Calculated properties

| crystal | space group | case | functional | result |
|---|---|---|---|---|
| rhombohedral LuUO4 | R-3m | - | r2SCAN+U | largest atomic moment 0.86 μB; magnetisation 0.00 T; lead of parallel spins over the best other order -9 meV per magnetic atom |
| Cr2S3 | R3 | - | r2SCAN | volume 16.8 Å³ per atom |
| orthorhombic TiTaP | Pnma | - | PBE | theoretical band gap 0.00 eV |
| monoclinic Li2MgPb5 | C2/m | - | r2SCAN | volume 26.7 Å³ per atom |
| cubic RhPd3Zn4 | Im-3m | - | r2SCAN | shear modulus 62 GPa; Young's modulus 167 GPa |
| monoclinic germanium monoarsenide | - | gap: HSE06, wavelength: 589, thickness: 500 | an independent-particle absorption spectrum (r2SCAN, shifted to HSE06's gap) | theoretical height of the onset of absorption above the band gap 0.24 eV; spread of the onset of absorption between polarisations 0.52 eV; absorption coefficient at 589 nm 17.84 per μm; limiting solar efficiency of a film 500 nm thick 21.1 %; refractive index at 589 nm 4.70; birefringence at 589 nm 0.910 |
| tetragonal K4RhO4 | I4/m | compare: mixture | PBE against the same mixture | energy in PBE above the mixture of its competing phases -84 meV per atom |
| tetragonal AgO (silver monoxide) | P4_2/mmc | - | HSE06 | net magnetic moment 0.00 μB per atom |